First-principles data

According to r2SCAN, ordered VSn0.5Si0.5H (space group Pmm2, no. 25) (on the lattice of V2SnGeH2) has a DOS within ~0.2 eV of EF of 0.458 states/eV per atom. According to MS2, a two-dimensional crystal of InSbSe3 (remark: doubtful) has an ionization energy of 5.36 eV. At the r2SCAN level, BaPbTi2O6 (space group Pmm2, no. 25) (+3% biaxial strain in the (100) plane, other dimensions held) (remark: doubtful: it relaxed to a cell whose proportions differ from the given one's by over 8%) shows a theoretical smallest valence-to-conduction band gap at the same k-point of 2.612 eV. According to optB88-vdW, AuGaSeTe (space group P4/mmm, no. 123) has a mean Fermi speed of 7.078 10⁵ m/s. According to MACE-MPA-0 (machine-learned potential), CsCaClI2 (space group P4/mmm, no. 123) has a Hill-averaged shear modulus GH of 8.99 GPa, a polycrystalline Young's modulus (Hill) of 23.00 GPa, a c11 of 33.81 GPa, a c12 of 6.61 GPa, a c13 of 8.02 GPa and a c33 of 45.31 GPa. According to PBE, ordered In0.5Ga0.5 (space group Pm-3m, no. 221) has a DOS within ~0.2 eV of EF of 0.422 states/eV per atom and a relative energy vs. the C2/m polymorph of -11.28 meV per atom. At the SCAN level, TiHf2Si6 (space group C222, no. 21) (on the lattice of TiTa2Si6) shows a DOS within ~0.2 eV of EF of 0.342 states/eV per atom. According to PBE+U, Li2FeC2O6 (space group P21/c) has a ΔEf of -2.03 eV/atom. According to PBEsol, YAl2N3 (space group Cmc21) (+1% uniaxial strain along [010]) has a theoretical smallest valence-to-conduction band gap at the same k-point of 2.331 eV. At the MACE-MPA-0 (machine-learned potential) level, KAg2AuO2 (space group Imm2, no. 44) (remark: doubtful: it relaxed to a cell whose proportions differ from the given one's by over 8%) shows a ΔEf of -0.30 eV/atom. At the PBE+D3 level, ordered Mg0.75Zn0.25Se (space group P4/mmm, no. 123) shows a theoretical smallest valence-to-conduction band gap at the same k-point of 0.775 eV. At the PBEsol level, barium titanium oxide (space group Pm, no. 6) (+1.5% biaxial strain in the (001) plane) shows a lattice parameter b of 4.028 Å and a theoretical density of 5.971 g/cm^3. Measurements on unstrained BaTiO3 (tetragonal, P4mm) find a density of 6.02 g/cm³ (calculated from crystal structure).